Calculated properties

Mn2WSi (#65) by PBEsol -> V/N 11.8 Å³/atom
AuTi4C2As (#187), Au-site Cu (CuAu), 1-in-4 replacement by LDA -> N(E) within ~0.4 eV of EF 0.679 states/eV per atom
Al4ScLa (#51), Al-site Si (SiAl) (site 1 of 3), 1-in-16 replacement by r2SCAN -> N(E) within ~0.4 eV of EF 0.475 states/eV per atom
Zn3Hg2S5 (#44) by PET-OMat-S+D3(BJ) (machine-learned potential) -> ΔHf -0.58 eV per atom
cubic perovskite CdRbF3, Cd-site In (InCd), 1-in-7 replacement by WC -> calculated maximum bandgap in the neighbourhood of the Fermi energy 2.798 eV, calculated E_LUMO − E_HOMO 0.000 eV
InAg2Y5 (#140), In-site Hg (HgIn), 1-in-4 replacement by r2SCAN -> substitutional energy 0.34 eV
Pd2Te3 (#167) by r2SCAN (remark: doubtful: it relaxed to a cell whose proportions differ from the given one's by over 8%) -> N(E) within ~0.4 eV of EF 0.514 states/eV per atom
Pd3In (Pm-3m), Bi substituting for In, 1 in 8 by r2SCAN -> lattice parameter a 4.010 angstrom, mean distance between the dopant and its 12 nearest neighbours 2.863 angstrom, ΔV/V (per-atom volumes) 0.868 %